EV93 run on VRh4Pt4 (I4/mmm), (110) surface, 17.3 Å film finished: electron work function = 4.47 eV
HSE06 run on Mg5PdAg4, (101) thin film, about 13 Å thick ({510} on the underlying cubic axes), with Au for the outermost Ag finished: electron work function = 3.80 eV
HSE06 run on Ca2AuGa (010) surface (Amm2), 8.2 Å film finished: electron work function = 3.07 eV
HSE06 run on AlGeTe3, Bi-for-Ge substitution (BiGe) in a sheet, 1 in 4 finished: electron work function = 5.47 eV
PBEsol run on Mg3YZn3 (P63/m), (0001) surface, 9.1 Å film finished: electron work function = 3.73 eV
HSE12s run on Ni5Cu4 (001) surface (I4/mmm), 3.5 Å film (remark: doubtful) finished: electron work function = 4.25 eV
r²SCAN+SOC run on MgWRh2 (110) surface (P4/mmm), 4.0 Å film finished: electron work function = 4.50 eV
r²SCAN+SOC run on NbRhAu (110) surface (I4mm), 4.7 Å film finished: electron work function = 4.74 eV
SG4 run on La4RuAu (110) surface (C2/c), 13.9 Å film finished: electron work function = 2.64 eV
HSE06 run on BaRh2In5 (010) surface (Immm), 11.7 Å film finished: electron work function = 3.55 eV
SOGGA run on Pd3Sn (100) surface (I4/mmm), 4.1 Å film finished: electron work function = 4.75 eV
r2SCAN run on TiPtGa (11-20) surface (P63/mmc), 6.5 Å film finished: electron work function = 4.82 eV
HSE06 run on InGa4Bi (P6/mmm), (11-20) surface, 4.7 Å film (remark: doubtful) finished: electron work function = 4.33 eV
v2-sregTM run on B2 VTc (110) surface, 8.5 Å film finished: electron work function = 4.84 eV
PBEsol run on marcasite-type NiSe2 (Pnnm), (100) surface, 9.7 Å film finished: electron work function = 5.09 eV
LDA run on arsenopyrite-type FeAsSe (010) surface, 14.5 Å film finished: electron work function = 4.69 eV
optPBE-vdW run on Ti2AlO5 (Cmcm), (001) surface, 4.8 Å film finished: electron work function = 3.81 eV
r2SCAN run on Ti2Pt3Cu3 (10-10) surface (R32), 6.1 Å film finished: electron work function = 4.51 eV
HSE06 run on Rh2NiAl4 (11-20) surface (R-3m), 10.3 Å film finished: electron work function = 4.75 eV
vdW-DF3-opt2 run on ZrTiTe3 (010) surface (P21/m), 9.5 Å film finished: electron work function = 4.69 eV
HSE06 run on trimanganese silicide (100) surface (Pmmn), 4.1 Å film (remark: doubtful) finished: electron work function = 4.36 eV
r2SCAN run on YScPd2 (110) surface (Fm-3m), 4.8 Å film finished: electron work function = 3.06 eV
rMS-RPBEl run on V2FePt3, (010) thin film, about 11 Å thick ({110} on the underlying tetragonal axes) (remark: not the ground state; doubtful) finished: electron work function = 4.63 eV
PBEsol run on Hf3ZrN3 (11-20) surface (R3m), 4.8 Å film finished: electron work function = 3.44 eV